[HSE06] C on Si's site near the interface of SiO2 on the polar faces of 4H-SiC, 1.4 Å into the 4H-SiC from interface 2, the C face, (000-1), of 4H-SiC against SiO2, at a site bonded to 4 C, Fermi level at the VBM of 4H-SiC, against graphite and Si (remark: one site in one model; not checked against measurements): E^f (q = +1) = 3.47 eV, E^f (q = 0) = 3.41 eV, E^f (q = -1) = 7.04 eV
[r2SCAN+rVV10//rev-vdW-DF2] Ti(CH3C(CH2)CH3)(N(CH3)2)2Cl adsorbed on Al-terminated γ-TiAl(110) (remark: the same calculation in rev-vdW-DF2 missed its lab check; some starts fell apart, so it may be short-lived; the slab's lower magnetic state isn't used): formation energy relative to Ti(s), CH4(g), NH3(g), HCl(g) and H2(g) = 3.13 eV